First-principles data

formula, space group, case, functional, result
tetragonal Ta2Fe6C, I4/mmm, -, r²SCAN with spin-orbit coupling in second variation, r2SCAN orbital moment on the atom with the largest magnetic moment 0.054 μ_B
monoclinic BP3O6N2, C2, -, HSE06, theoretical band gap 7.55 eV
NaLiCuOF2, P1, -, r2SCAN, E_form -2.24 eV/atom
(101) tetragonal Zn3SnGe2Sb2Te2 surface, I-4m2, -, r²SCAN+rVV10, surface energy 0.64 J m⁻²
Ti3CrCo4Si4, P-62m, -, r2SCAN, rigidity modulus 109 GPa; E 272 GPa
rhombohedral Co12Rh3Pt, R3m, -, r2SCAN, E_form -0.02 eV/atom
MnFe6In4SnO18, P312, (11-20) surface, r²SCAN+U, ionization potential 5.40 eV
triclinic NiAuTe, P1, -, r²SCAN+rVV10, magnetization M 0.00 μ_B/atom
rhombohedral EuTiCr3As5, R3m, -, r2SCAN, E_form -0.65 eV/atom
orthorhombic LaMoO3, Pnma, -, r²SCAN+U, maximum atomic magnetic moment μ_max 1.67 μ_B; μ0M 0.00 T; min(E_non-FM) − EFM -89 meV per magnetic atom
monoclinic Ba2CuZrN3, C2/m, -, r2SCAN, theoretical density 5.27 g/cm^3; formation energy ΔEcp relative to the most competing phases 290 meV atom⁻¹; E_coh per atom 4.80 eV/atom
cubic Co3ZnC, Pm-3m, -, r2SCAN, incompressibility 213 GPa
orthorhombic Co5Ni6Al, Pmmm, -, r2SCAN, theoretical band gap 0.00 eV
monoclinic W3SiN6, Cm, -, "the learned potential PET-MAD, at its own relaxed structure and not DFT's", "V0 (MLIP-relaxed structure) 11.17 Å³ per atom; formation energy ΔEf with structures relaxed and evaluated by a machine-learned interatomic potential -0.435 eV/atom; formation energy with respect to competing phases, with relaxations and energies from the same ML interatomic potential 244 meV atom⁻¹"
tetragonal potassium tetrafluorochlorate, I4/mcm, -, r2SCAN, magnetization M 0.00 μ_B/atom
rhombohedral manganese carbodiimide, R-3m, -, r2SCAN, E_form -0.30 eV/atom